Relaxed structures from a DFT study of these cases:
- MoO2Cl2 adsorbed on a full inhibitor layer of iodoethane (bound by EtI → C2H5* + I*; 2.6 per nm²) on bare Mo(110)
- the reaction MoO2Cl2 → MoO2Cl* + Cl* at a full inhibitor layer of iodoethane (bound by EtI → C2H5* + I*; 2.6 per nm²) on bare Mo(110)
- MoO2Cl2 adsorbed on a full inhibitor layer of iodoethane (bound by EtI → C2H5* + I*; 2.6 per nm²), less one molecule per cell, on bare Mo(110)
- the reaction MoO2Cl2 → MoO2Cl* + Cl* at a full inhibitor layer of iodoethane (bound by EtI → C2H5* + I*; 2.6 per nm²), less one molecule per cell, on bare Mo(110)

They can include metastable forms and reference structures, such as a clean host or a free molecule. Learned potentials proposed many of the starting structures, and made any amorphous part.

A slab (C8Cl2H20I4Mo89O2), relaxed in r2SCAN+rVV10 with the first 44 atoms held:
125
Lattice="12.9631 0 0 -6.1003 11.8623 0 0 0 25" pbc="T T F"
Mo 6.482 0 6
Mo 9.15 0.539 6
Mo 11.819 1.078 6
Mo 1.525 1.618 6
Mo 4.194 2.157 6
Mo 6.863 2.696 6
Mo 9.532 3.235 6
Mo -0.762 3.774 6
Mo 1.906 4.314 6
Mo 4.575 4.853 6
Mo 7.244 5.392 6
Mo -3.05 5.931 6
Mo -0.381 6.47 6
Mo 2.288 7.01 6
Mo 4.957 7.549 6
Mo 7.625 8.088 6
Mo -2.669 8.627 6
Mo 0 9.166 6
Mo 2.669 9.706 6
Mo 5.338 10.245 6
Mo -4.957 10.784 6
Mo -2.288 11.323 6
Mo 0 0 8.223
Mo 2.669 0.539 8.223
Mo 5.338 1.078 8.223
Mo 8.007 1.618 8.223
Mo 10.676 2.157 8.223
Mo 0.381 2.696 8.223
Mo 3.05 3.235 8.223
Mo 5.719 3.774 8.223
Mo 8.388 4.314 8.223
Mo -1.906 4.853 8.223
Mo 0.763 5.392 8.223
Mo 3.431 5.931 8.223
Mo 6.1 6.47 8.223
Mo 8.769 7.01 8.223
Mo -1.525 7.549 8.223
Mo 1.144 8.088 8.223
Mo 3.813 8.627 8.223
Mo 6.482 9.166 8.223
Mo -3.813 9.706 8.223
Mo -1.144 10.245 8.223
Mo 1.525 10.784 8.223
Mo 4.194 11.323 8.223
Mo 11.819 1.057 10.444
Mo 4.559 4.864 10.446
Mo 7.639 8.098 10.439
Mo -2.67 8.625 10.406
Mo -0.025 9.162 10.423
Mo 2.682 9.694 10.433
Mo -4.947 10.793 10.441
Mo 6.5 0.009 10.455
Mo 9.192 0.535 10.456
Mo 1.535 1.621 10.458
Mo 4.203 2.184 10.478
Mo 6.86 2.684 10.454
Mo 9.528 3.226 10.5
Mo -0.781 3.767 10.474
Mo 1.897 4.311 10.465
Mo 7.241 5.392 10.486
Mo -3.032 5.942 10.458
Mo -0.399 6.472 10.452
Mo 2.273 7.007 10.451
Mo 4.976 7.557 10.462
Mo 5.348 10.26 10.452
Mo -2.284 11.333 10.453
Mo 3.422 5.991 12.539
Mo 1.513 10.783 12.546
Mo 2.712 0.606 12.606
Mo 0.34 2.667 12.557
Mo 8.379 4.362 12.63
Mo 0.783 5.347 12.6
Mo 8.734 7.098 12.575
Mo 1.148 8.03 12.553
Mo 3.834 8.65 12.586
Mo 6.503 9.161 12.579
Mo -3.786 9.772 12.592
Mo -1.191 10.155 12.552
Mo 5.382 1.046 12.716
Mo 8.024 1.528 12.686
Mo 3.059 3.223 12.723
Mo 5.739 3.78 12.66
Mo -1.94 4.925 12.724
Mo 6.121 6.57 12.667
Mo -1.523 7.508 12.681
Mo 4.225 11.322 12.654
Mo 6.871 11.839 12.671
Mo 10.723 2.267 12.762
O 7.159 4.092 14.256
C 11.231 0.427 14.44
C 7.131 7.645 14.371
H 9.847 4.697 14.465
H 3.558 10.667 14.452
H 9.396 3.046 14.601
C 10.306 3.663 14.588
H 8.206 7.515 14.642
H 6.926 8.719 14.634
H 10.966 1.458 14.741
O 8.185 1.562 14.704
H 5.515 6.133 14.654
C -1.508 6.662 14.735
H -0.79 7.538 14.688
H 12.272 0.317 14.796
Mo 6.524 2.358 14.781
Cl 4.363 3.872 14.822
I 2.642 7.548 14.934
I -0.072 10.982 14.94
I 1.109 3.661 14.979
I -4.176 11.245 15.008
H -0.833 5.869 15.066
C 4.221 11.308 15.147
C 6.264 6.748 15.233
H -2.977 7.95 15.679
H 4.779 10.558 15.707
H 6.846 6.004 15.776
H 9.596 6.23 15.806
C -2.546 6.955 15.81
H 3.472 11.806 15.762
H 5.627 7.319 15.909
C 10.821 3.614 16.032
H 11.331 2.675 16.255
H -1.446 4.416 16.267
H 9.977 3.696 16.724
H -2.1 6.918 16.81
Cl 5.932 1.978 17.033

A slab (C8H20I4Mo88), relaxed in r2SCAN+rVV10 with the first 44 atoms held:
120
Lattice="12.9631 0 0 -6.1003 11.8623 0 0 0 25" pbc="T T F"
Mo 6.482 0 6
Mo 9.15 0.539 6
Mo 11.819 1.078 6
Mo 1.525 1.618 6
Mo 4.194 2.157 6
Mo 6.863 2.696 6
Mo 9.532 3.235 6
Mo -0.762 3.774 6
Mo 1.906 4.314 6
Mo 4.575 4.853 6
Mo 7.244 5.392 6
Mo -3.05 5.931 6
Mo -0.381 6.47 6
Mo 2.288 7.01 6
Mo 4.957 7.549 6
Mo 7.625 8.088 6
Mo -2.669 8.627 6
Mo 0 9.166 6
Mo 2.669 9.706 6
Mo 5.338 10.245 6
Mo -4.957 10.784 6
Mo -2.288 11.323 6
Mo 0 0 8.223
Mo 2.669 0.539 8.223
Mo 5.338 1.078 8.223
Mo 8.007 1.618 8.223
Mo 10.676 2.157 8.223
Mo 0.381 2.696 8.223
Mo 3.05 3.235 8.223
Mo 5.719 3.774 8.223
Mo 8.388 4.314 8.223
Mo -1.906 4.853 8.223
Mo 0.763 5.392 8.223
Mo 3.431 5.931 8.223
Mo 6.1 6.47 8.223
Mo 8.769 7.01 8.223
Mo -1.525 7.549 8.223
Mo 1.144 8.088 8.223
Mo 3.813 8.627 8.223
Mo 6.482 9.166 8.223
Mo -3.813 9.706 8.223
Mo -1.144 10.245 8.223
Mo 1.525 10.784 8.223
Mo 4.194 11.323 8.223
Mo 6.486 0.004 10.432
Mo 4.185 2.165 10.419
Mo -0.012 9.174 10.435
Mo 2.689 9.694 10.43
Mo -4.945 10.783 10.444
Mo 9.163 0.538 10.471
Mo 11.828 1.064 10.453
Mo 1.526 1.628 10.454
Mo 6.859 2.693 10.45
Mo 9.537 3.232 10.459
Mo -0.777 3.771 10.478
Mo 1.9 4.32 10.457
Mo 4.583 4.846 10.459
Mo 7.248 5.408 10.464
Mo -3.041 5.931 10.492
Mo -0.403 6.467 10.472
Mo 2.277 7.002 10.46
Mo 4.968 7.546 10.474
Mo 7.631 8.091 10.462
Mo -2.658 8.613 10.46
Mo 5.338 10.259 10.455
Mo -2.286 11.331 10.465
Mo 1.508 10.794 12.54
Mo -0.005 0.019 12.61
Mo 2.679 0.581 12.611
Mo 5.33 1.104 12.59
Mo 7.955 1.587 12.584
Mo 0.373 2.709 12.603
Mo 3.056 3.28 12.628
Mo 5.708 3.763 12.572
Mo 8.366 4.244 12.582
Mo 0.749 5.348 12.607
Mo 3.433 5.961 12.597
Mo 1.162 8.043 12.569
Mo 3.847 8.655 12.581
Mo 6.515 9.132 12.588
Mo -3.811 9.765 12.6
Mo -1.15 10.254 12.58
Mo 10.665 2.185 12.66
Mo 6.156 6.466 12.705
Mo 8.78 7.046 12.67
Mo -1.538 7.569 12.674
Mo 4.211 11.325 12.689
Mo -1.986 4.809 12.765
H 9.633 2.51 14.364
C 7.03 7.611 14.45
C 11.363 0.409 14.46
C 9.851 3.629 14.465
C -2.34 6.602 14.497
H -0.902 8.334 14.464
H 8.762 3.98 14.573
H 5.61 5.869 14.638
H 3.624 10.713 14.555
H 12.416 0.16 14.726
H -1.888 5.617 14.734
H 6.65 8.649 14.672
H 11.269 1.447 14.809
H 8.074 7.665 14.8
H -3.36 6.543 14.905
I 0.151 11.606 14.924
I 1.479 3.735 14.98
I 2.687 7.616 14.953
I -3.907 11.128 15.093
C -1.506 7.663 15.18
C 4.319 11.35 15.209
C 6.241 6.593 15.255
H -2.115 8.382 15.729
H 9.711 0.038 15.832
H 6.901 5.934 15.821
H -0.719 7.247 15.812
H 4.844 10.599 15.8
H -1.507 3.542 15.942
C 10.384 3.744 15.907
H 5.501 7.051 15.913
H 10.217 4.738 16.326
H 9.882 3.03 16.568

A slab (C8Cl2H20I4Mo89O2), relaxed in r2SCAN+rVV10 with the first 44 atoms held:
125
Lattice="12.9631 0 0 -6.1003 11.8623 0 0 0 25" pbc="T T F"
Mo 6.482 0 6
Mo 9.15 0.539 6
Mo 11.819 1.078 6
Mo 1.525 1.618 6
Mo 4.194 2.157 6
Mo 6.863 2.696 6
Mo 9.532 3.235 6
Mo -0.762 3.774 6
Mo 1.906 4.314 6
Mo 4.575 4.853 6
Mo 7.244 5.392 6
Mo -3.05 5.931 6
Mo -0.381 6.47 6
Mo 2.288 7.01 6
Mo 4.957 7.549 6
Mo 7.625 8.088 6
Mo -2.669 8.627 6
Mo 0 9.166 6
Mo 2.669 9.706 6
Mo 5.338 10.245 6
Mo -4.957 10.784 6
Mo -2.288 11.323 6
Mo 0 0 8.223
Mo 2.669 0.539 8.223
Mo 5.338 1.078 8.223
Mo 8.007 1.618 8.223
Mo 10.676 2.157 8.223
Mo 0.381 2.696 8.223
Mo 3.05 3.235 8.223
Mo 5.719 3.774 8.223
Mo 8.388 4.314 8.223
Mo -1.906 4.853 8.223
Mo 0.763 5.392 8.223
Mo 3.431 5.931 8.223
Mo 6.1 6.47 8.223
Mo 8.769 7.01 8.223
Mo -1.525 7.549 8.223
Mo 1.144 8.088 8.223
Mo 3.813 8.627 8.223
Mo 6.482 9.166 8.223
Mo -3.813 9.706 8.223
Mo -1.144 10.245 8.223
Mo 1.525 10.784 8.223
Mo 4.194 11.323 8.223
Mo 11.822 1.059 10.444
Mo 6.87 2.684 10.448
Mo -0.398 6.473 10.448
Mo 2.263 7.028 10.418
Mo 7.634 8.089 10.442
Mo -2.672 8.623 10.411
Mo -0.033 9.169 10.425
Mo 2.677 9.699 10.431
Mo -4.954 10.786 10.446
Mo 6.5 0.007 10.453
Mo 9.195 0.533 10.451
Mo 1.537 1.616 10.453
Mo 4.205 2.184 10.479
Mo 9.538 3.231 10.501
Mo -0.77 3.766 10.467
Mo 1.914 4.326 10.482
Mo 4.56 4.865 10.456
Mo 7.244 5.383 10.482
Mo -3.034 5.933 10.47
Mo 4.966 7.553 10.464
Mo 5.347 10.256 10.452
Mo -2.289 11.333 10.456
Mo 1.151 8.025 12.536
Mo 1.503 10.783 12.541
Mo 2.707 0.601 12.612
Mo 8.04 1.539 12.633
Mo 0.346 2.674 12.566
Mo 0.78 5.353 12.595
Mo 3.463 6.019 12.599
Mo 6.148 6.555 12.641
Mo 8.723 7.083 12.589
Mo 3.833 8.642 12.588
Mo 6.492 9.136 12.589
Mo -3.791 9.765 12.591
Mo -1.185 10.172 12.559
Mo 5.361 1.049 12.718
Mo 10.725 2.264 12.737
Mo 3.024 3.238 12.684
Mo 5.819 3.704 12.697
Mo 8.367 4.357 12.677
Mo -1.909 4.923 12.717
Mo -1.523 7.511 12.682
Mo 4.227 11.325 12.65
Mo 6.87 11.844 12.667
O 7.13 4.085 14.342
C 11.232 0.434 14.433
H 9.815 4.718 14.433
C 7.101 7.599 14.406
Cl 4.256 4.6 14.452
H 3.554 10.681 14.45
H 9.394 3.046 14.554
C 10.29 3.687 14.557
H 8.225 7.562 14.551
H 6.905 8.711 14.563
O 8.164 1.524 14.67
H 10.964 1.466 14.73
C -1.495 6.672 14.737
H -0.785 7.553 14.687
H 12.274 0.329 14.788
Mo 6.533 2.3 14.81
I 1.172 3.585 15.014
I 2.556 7.736 14.976
I -0.081 11.036 14.985
I -4.185 11.227 15.008
H -0.813 5.883 15.064
C 4.232 11.309 15.143
H 6.746 5.875 15.686
C 6.524 6.942 15.669
H 5.442 7.072 15.718
H -2.961 7.955 15.689
H 4.794 10.55 15.687
H 9.603 6.243 15.805
C -2.534 6.959 15.814
H 3.492 11.8 15.775
C 10.794 3.648 16.004
H -1.412 4.401 16.215
H 11.23 2.679 16.255
H 6.953 7.394 16.57
Cl 5.163 2.342 16.686
H 9.96 3.817 16.693
H -2.088 6.916 16.813

A slab (C8Cl2H20I4Mo89O2), relaxed in r2SCAN+rVV10 with the first 44 atoms held:
125
Lattice="12.9631 0 0 -6.1003 11.8623 0 0 0 25" pbc="T T F"
Mo 6.482 0 6
Mo 9.15 0.539 6
Mo 11.819 1.078 6
Mo 1.525 1.618 6
Mo 4.194 2.157 6
Mo 6.863 2.696 6
Mo 9.532 3.235 6
Mo -0.762 3.774 6
Mo 1.906 4.314 6
Mo 4.575 4.853 6
Mo 7.244 5.392 6
Mo -3.05 5.931 6
Mo -0.381 6.47 6
Mo 2.288 7.01 6
Mo 4.957 7.549 6
Mo 7.625 8.088 6
Mo -2.669 8.627 6
Mo 0 9.166 6
Mo 2.669 9.706 6
Mo 5.338 10.245 6
Mo -4.957 10.784 6
Mo -2.288 11.323 6
Mo 0 0 8.223
Mo 2.669 0.539 8.223
Mo 5.338 1.078 8.223
Mo 8.007 1.618 8.223
Mo 10.676 2.157 8.223
Mo 0.381 2.696 8.223
Mo 3.05 3.235 8.223
Mo 5.719 3.774 8.223
Mo 8.388 4.314 8.223
Mo -1.906 4.853 8.223
Mo 0.763 5.392 8.223
Mo 3.431 5.931 8.223
Mo 6.1 6.47 8.223
Mo 8.769 7.01 8.223
Mo -1.525 7.549 8.223
Mo 1.144 8.088 8.223
Mo 3.813 8.627 8.223
Mo 6.482 9.166 8.223
Mo -3.813 9.706 8.223
Mo -1.144 10.245 8.223
Mo 1.525 10.784 8.223
Mo 4.194 11.323 8.223
Mo 9.181 0.526 10.428
Mo 2.272 7.032 10.423
Mo 7.632 8.08 10.445
Mo -2.672 8.609 10.412
Mo -0.029 9.173 10.438
Mo 2.682 9.709 10.427
Mo -4.951 10.783 10.448
Mo -2.287 11.336 10.447
Mo 6.499 0.016 10.45
Mo 11.83 1.085 10.458
Mo 1.526 1.607 10.46
Mo 4.198 2.189 10.48
Mo 6.868 2.705 10.47
Mo 9.528 3.239 10.479
Mo -0.756 3.792 10.46
Mo 1.912 4.316 10.472
Mo 4.55 4.873 10.451
Mo 7.214 5.392 10.477
Mo 9.916 5.906 10.499
Mo -0.389 6.462 10.465
Mo 4.962 7.556 10.468
Mo 5.354 10.261 10.456
Mo 10.764 2.128 12.548
Mo 1.202 8.103 12.517
Mo -1.162 10.217 12.54
Mo 2.727 0.592 12.611
Mo 8.06 1.552 12.63
Mo 0.401 2.729 12.64
Mo 2.99 3.218 12.633
Mo 0.71 5.446 12.605
Mo 3.419 5.989 12.614
Mo 6.142 6.533 12.624
Mo 8.742 7.063 12.628
Mo 3.858 8.654 12.583
Mo 6.502 9.115 12.612
Mo -3.773 9.74 12.561
Mo 1.519 10.808 12.553
Mo 5.365 1.072 12.724
Mo 5.769 3.74 12.705
Mo -1.949 4.87 12.712
Mo -1.578 7.525 12.713
Mo 4.228 11.302 12.662
Mo -6.066 11.819 12.679
Mo 8.46 4.324 12.806
O 7.031 4.123 14.332
C 11.211 0.539 14.409
C 7.099 7.574 14.412
Cl 4.046 4.484 14.485
C -0.774 6.208 14.458
H -1.412 8.427 14.463
H 3.596 10.72 14.494
H 10.883 3.884 14.639
C 9.792 4.127 14.65
H 0.315 6.007 14.625
H 8.221 7.51 14.592
H 6.925 8.685 14.582
O 8.157 1.576 14.653
H 10.922 1.58 14.683
H 12.254 0.472 14.766
Mo 6.503 2.309 14.805
H 9.39 3.127 14.842
H -1.254 5.418 15.03
I 2.659 7.805 14.993
I -0.065 11.105 14.997
I -4.239 11.151 14.951
C -1.108 7.53 15.129
C 4.248 11.406 15.154
I 0.925 3.083 15.319
H 6.551 5.832 15.612
H 9.509 6.074 15.619
C 6.446 6.916 15.637
H -0.247 7.959 15.643
H 5.384 7.157 15.676
H 4.842 10.696 15.728
H 9.59 0.028 15.768
H -1.946 7.438 15.818
C 9.472 5.01 15.857
H 8.464 4.796 16.212
H 6.904 7.279 16.563
Cl 5.213 2.349 16.73
H 10.16 4.824 16.689

A slab (C8H20I4Mo88), relaxed in r2SCAN+rVV10 with the first 44 atoms held:
120
Lattice="12.9631 0 0 -6.1003 11.8623 0 0 0 25" pbc="T T F"
Mo 6.482 0 6
Mo 9.15 0.539 6
Mo 11.819 1.078 6
Mo 1.525 1.618 6
Mo 4.194 2.157 6
Mo 6.863 2.696 6
Mo 9.532 3.235 6
Mo -0.762 3.774 6
Mo 1.906 4.314 6
Mo 4.575 4.853 6
Mo 7.244 5.392 6
Mo -3.05 5.931 6
Mo -0.381 6.47 6
Mo 2.288 7.01 6
Mo 4.957 7.549 6
Mo 7.625 8.088 6
Mo -2.669 8.627 6
Mo 0 9.166 6
Mo 2.669 9.706 6
Mo 5.338 10.245 6
Mo -4.957 10.784 6
Mo -2.288 11.323 6
Mo 0 0 8.223
Mo 2.669 0.539 8.223
Mo 5.338 1.078 8.223
Mo 8.007 1.618 8.223
Mo 10.676 2.157 8.223
Mo 0.381 2.696 8.223
Mo 3.05 3.235 8.223
Mo 5.719 3.774 8.223
Mo 8.388 4.314 8.223
Mo -1.906 4.853 8.223
Mo 0.763 5.392 8.223
Mo 3.431 5.931 8.223
Mo 6.1 6.47 8.223
Mo 8.769 7.01 8.223
Mo -1.525 7.549 8.223
Mo 1.144 8.088 8.223
Mo 3.813 8.627 8.223
Mo 6.482 9.166 8.223
Mo -3.813 9.706 8.223
Mo -1.144 10.245 8.223
Mo 1.525 10.784 8.223
Mo 4.194 11.323 8.223
Mo 6.484 0.002 10.438
Mo 4.195 2.165 10.424
Mo 4.579 4.84 10.447
Mo 7.238 5.405 10.443
Mo -2.667 8.618 10.421
Mo 2.686 9.704 10.43
Mo 9.155 0.537 10.458
Mo 11.813 1.089 10.467
Mo 1.524 1.619 10.477
Mo 6.86 2.698 10.453
Mo 9.534 3.251 10.455
Mo -0.758 3.79 10.481
Mo 1.913 4.312 10.453
Mo -3.038 5.923 10.498
Mo -0.389 6.455 10.484
Mo 2.283 7.004 10.456
Mo 4.958 7.547 10.466
Mo 7.629 8.094 10.451
Mo -0.021 9.165 10.453
Mo 5.342 10.27 10.467
Mo -4.957 10.789 10.456
Mo -2.282 11.333 10.465
Mo 1.21 8.111 12.544
Mo 2.713 0.591 12.585
Mo 5.351 1.095 12.608
Mo 7.996 1.612 12.558
Mo 10.722 2.127 12.592
Mo 0.392 2.718 12.612
Mo 3.058 3.296 12.635
Mo 5.722 3.784 12.569
Mo 8.408 4.253 12.628
Mo 0.714 5.402 12.632
Mo 3.424 5.952 12.608
Mo 6.127 6.457 12.646
Mo 8.724 7.074 12.606
Mo 3.858 8.656 12.595
Mo 6.481 9.095 12.612
Mo -3.783 9.73 12.575
Mo -1.152 10.227 12.572
Mo 1.514 10.819 12.566
Mo -1.569 7.523 12.715
Mo 4.206 11.326 12.692
Mo -6.073 11.828 12.688
Mo -2.039 4.814 12.787
C 11.208 0.552 14.447
C -0.825 6.166 14.399
C 7.095 7.495 14.42
H -1.468 8.37 14.507
H 8.504 3.747 14.56
H 8.22 7.494 14.581
H 6.857 8.583 14.633
H 3.594 10.739 14.564
H 10.968 1.606 14.714
C 9.568 4.149 14.689
H 0.227 5.899 14.657
H 12.255 0.451 14.787
H -1.407 5.319 14.811
I -0.008 11.453 14.94
H 10.059 3.224 15.012
I 2.745 7.555 14.952
I -4.236 11.162 14.968
I 1.62 3.367 15.083
C -1.163 7.447 15.143
C 4.217 11.453 15.212
H 6.674 5.649 15.505
C 6.504 6.722 15.61
H 9.225 6.088 15.655
H 5.429 6.88 15.679
H -0.298 7.85 15.673
H 9.552 0.101 15.798
H -2.004 7.329 15.822
H 4.794 10.77 15.837
C 9.492 5.064 15.916
H -2.518 5.09 16.45
H 8.745 4.702 16.629
H 6.951 7.043 16.557

A slab (C6Cl2H15I3Mo89O2), relaxed in r2SCAN+rVV10 with the first 44 atoms held:
117
Lattice="12.9631 0 0 -6.1003 11.8623 0 0 0 22.5" pbc="T T F"
Mo 6.482 0 6
Mo 9.15 0.539 6
Mo 11.819 1.078 6
Mo 1.525 1.618 6
Mo 4.194 2.157 6
Mo 6.863 2.696 6
Mo 9.532 3.235 6
Mo -0.762 3.774 6
Mo 1.906 4.314 6
Mo 4.575 4.853 6
Mo 7.244 5.392 6
Mo -3.05 5.931 6
Mo -0.381 6.47 6
Mo 2.288 7.01 6
Mo 4.957 7.549 6
Mo 7.625 8.088 6
Mo -2.669 8.627 6
Mo 0 9.166 6
Mo 2.669 9.706 6
Mo 5.338 10.245 6
Mo -4.957 10.784 6
Mo -2.288 11.323 6
Mo 0 0 8.223
Mo 2.669 0.539 8.223
Mo 5.338 1.078 8.223
Mo 8.007 1.618 8.223
Mo 10.676 2.157 8.223
Mo 0.381 2.696 8.223
Mo 3.05 3.235 8.223
Mo 5.719 3.774 8.223
Mo 8.388 4.314 8.223
Mo -1.906 4.853 8.223
Mo 0.763 5.392 8.223
Mo 3.431 5.931 8.223
Mo 6.1 6.47 8.223
Mo 8.769 7.01 8.223
Mo -1.525 7.549 8.223
Mo 1.144 8.088 8.223
Mo 3.813 8.627 8.223
Mo 6.482 9.166 8.223
Mo -3.813 9.706 8.223
Mo -1.144 10.245 8.223
Mo 1.525 10.784 8.223
Mo 4.194 11.323 8.223
Mo 9.163 0.528 10.45
Mo 4.585 4.85 10.448
Mo 9.9 5.918 10.433
Mo -2.671 8.662 10.417
Mo -4.948 10.783 10.441
Mo -2.28 11.332 10.421
Mo 11.815 1.079 10.453
Mo 1.522 1.615 10.469
Mo 4.181 2.174 10.455
Mo 6.872 2.703 10.457
Mo 9.537 3.25 10.47
Mo -0.774 3.777 10.451
Mo 1.922 4.316 10.471
Mo 7.254 5.394 10.487
Mo -0.361 6.455 10.453
Mo 2.292 6.999 10.458
Mo 4.962 7.553 10.484
Mo 7.614 8.074 10.452
Mo -0.006 9.178 10.464
Mo 2.67 9.693 10.469
Mo 5.336 10.261 10.457
Mo 0.369 11.858 10.466
Mo 0.445 2.663 12.548
Mo -1.614 7.538 12.491
Mo -3.796 9.793 12.54
Mo 2.64 0.519 12.61
Mo 5.323 1.021 12.57
Mo 7.995 1.663 12.597
Mo 10.736 2.098 12.602
Mo 5.754 3.747 12.624
Mo 0.764 5.392 12.63
Mo 3.392 5.927 12.605
Mo 8.758 7.045 12.623
Mo 3.821 8.664 12.594
Mo 6.536 9.169 12.618
Mo 1.524 10.896 12.589
Mo 6.818 11.797 12.645
Mo 3.149 3.29 12.655
Mo 8.427 4.285 12.705
Mo -1.871 4.827 12.69
Mo 6.123 6.488 12.682
Mo 1.106 8.085 12.703
Mo 4.186 11.329 12.707
Mo -1.175 10.208 12.759
O -0.622 8.503 13.973
C 11.297 0.529 14.432
C 7.447 3.184 14.416
C 7.11 7.633 14.374
H 6.869 8.713 14.626
H 3.629 10.772 14.608
H 12.36 0.346 14.731
H 11.124 1.603 14.706
H 7.623 2.115 14.681
H 6.382 3.362 14.725
H 8.907 4.881 14.651
H 5.652 5.943 14.675
H 8.168 7.538 14.7
I 2.04 2.055 14.94
Cl -0.487 4.746 14.887
I 2.769 7.479 14.924
Mo -1.548 6.882 14.971
I -0.001 11.525 14.983
C 8.408 4.033 15.227
C 6.249 6.732 15.24
C 4.283 11.481 15.233
H 9.238 3.443 15.614
O -3.075 6.806 15.686
H 9.646 0.173 15.814
H 5.489 7.289 15.785
H 6.854 6.157 15.937
H 4.839 10.792 15.869
H 7.932 4.567 16.048
Cl -0.162 7.533 16.783

A slab (C6Cl2H15I3Mo89O2), relaxed in r2SCAN+rVV10 with the first 44 atoms held:
117
Lattice="12.9631 0 0 -6.1003 11.8623 0 0 0 22.5" pbc="T T F"
Mo 6.482 0 6
Mo 9.15 0.539 6
Mo 11.819 1.078 6
Mo 1.525 1.618 6
Mo 4.194 2.157 6
Mo 6.863 2.696 6
Mo 9.532 3.235 6
Mo -0.762 3.774 6
Mo 1.906 4.314 6
Mo 4.575 4.853 6
Mo 7.244 5.392 6
Mo -3.05 5.931 6
Mo -0.381 6.47 6
Mo 2.288 7.01 6
Mo 4.957 7.549 6
Mo 7.625 8.088 6
Mo -2.669 8.627 6
Mo 0 9.166 6
Mo 2.669 9.706 6
Mo 5.338 10.245 6
Mo -4.957 10.784 6
Mo -2.288 11.323 6
Mo 0 0 8.223
Mo 2.669 0.539 8.223
Mo 5.338 1.078 8.223
Mo 8.007 1.618 8.223
Mo 10.676 2.157 8.223
Mo 0.381 2.696 8.223
Mo 3.05 3.235 8.223
Mo 5.719 3.774 8.223
Mo 8.388 4.314 8.223
Mo -1.906 4.853 8.223
Mo 0.763 5.392 8.223
Mo 3.431 5.931 8.223
Mo 6.1 6.47 8.223
Mo 8.769 7.01 8.223
Mo -1.525 7.549 8.223
Mo 1.144 8.088 8.223
Mo 3.813 8.627 8.223
Mo 6.482 9.166 8.223
Mo -3.813 9.706 8.223
Mo -1.144 10.245 8.223
Mo 1.525 10.784 8.223
Mo 4.194 11.323 8.223
Mo 11.816 1.085 10.446
Mo 4.188 2.159 10.448
Mo 9.509 3.23 10.438
Mo -0.764 3.787 10.447
Mo 4.598 4.85 10.434
Mo -0.348 6.445 10.447
Mo -0.014 9.178 10.449
Mo 2.677 9.704 10.44
Mo -4.95 10.796 10.421
Mo 9.152 0.52 10.457
Mo 1.526 1.625 10.459
Mo 6.864 2.695 10.455
Mo 1.927 4.311 10.453
Mo 7.26 5.4 10.486
Mo 9.913 5.927 10.471
Mo 2.287 7.008 10.45
Mo 4.959 7.55 10.467
Mo 7.623 8.097 10.471
Mo -2.68 8.611 10.476
Mo 5.326 10.246 10.471
Mo -2.296 11.301 10.464
Mo 0.371 11.856 10.459
Mo 2.614 0.59 12.6
Mo 5.314 1.013 12.583
Mo 7.991 1.659 12.586
Mo 10.722 2.147 12.601
Mo 0.436 2.737 12.581
Mo 3.121 3.285 12.647
Mo 5.731 3.735 12.604
Mo -1.945 4.743 12.551
Mo 3.384 5.878 12.554
Mo -1.494 7.588 12.64
Mo 1.202 8.126 12.553
Mo 6.513 9.193 12.564
Mo 1.497 10.825 12.602
Mo 6.781 11.857 12.587
Mo 8.385 4.294 12.7
Mo 0.745 5.409 12.692
Mo 6.076 6.511 12.697
Mo 3.835 8.62 12.651
Mo -3.867 9.809 12.669
Mo -1.197 10.15 12.689
Mo 4.169 11.341 12.681
Mo 8.756 7.005 12.778
C 11.292 0.558 14.399
C 7.386 3.194 14.402
C 5.618 8.126 14.4
H 8.926 4.835 14.606
Cl -1.059 5.75 14.568
H 5.815 5.862 14.597
H 3.622 10.808 14.606
H 12.361 0.382 14.683
H 11.117 1.631 14.683
H 7.598 2.133 14.678
H 6.308 3.33 14.692
O 9.005 7.104 14.746
H 4.611 8.509 14.696
H 6.316 8.92 14.757
I 2.197 6.924 14.927
Mo -2.603 8.382 14.911
I -0.049 11.404 14.945
I 1.959 2.219 14.971
C 8.286 4.11 15.212
C 5.903 6.85 15.178
Cl -4.027 10.253 15.156
C 4.294 11.509 15.218
H 6.901 6.865 15.611
H 9.67 0.201 15.815
H 9.027 3.551 15.783
H 4.865 10.825 15.848
H 7.734 4.785 15.865
H 5.145 6.673 15.946
O -1.38 8.403 16.096
